compound, case, theory, remark, result
clean InAs(111)B-(2×2) surface, "neutral Ga atom on In's site, 1.92 nm² cell", r2SCAN+rVV10, this method missed its lab check, "segregation energy from the 6th to the 2nd atomic layer, negative if favorable -0.15 eV; segregation energy from the sixth to the fourth atomic layer, negative if favourable 0.09 eV"
GaN(0001) with adsorbed H, "neutral As atom on N's site, H on three top atoms in four, 1.05 nm² cell", ωB97M-V//r2SCAN+rVV10, r2SCAN+rVV10 missed its lab check, "segregation energy from the 6th to the 2nd atomic layer, negative if favorable -1.70 eV"
AlN(0001̄) covered with H, "neutral Y atom on Al's site, H on three top atoms in four, 1.00 nm² cell", HSE06-D3(BJ)//r2SCAN+rVV10, r2SCAN+rVV10 missed its lab check, segregation energy from the sixth atomic layer to the second atomic layer (negative if favourable) -0.20 eV